Calculated properties

| Compound | Space group | System | Method | Surface energy [J m⁻²] |
|---|---|---|---|---|
| rhombohedral AgSnSe2 | No. 166 | (10-14) surface | RPBE | 0.13 |
| Sr16Ni15IrO48 | P-1 | (100) surface | r2SCAN+U | 1.80 |